- CdZn₄S₂Te₃ (space group No. 160), (11-20)-oriented surface, t_film = 4.2 Å: PET-OMAD-S (machine-learned potential) surface energy 0.25 J/m2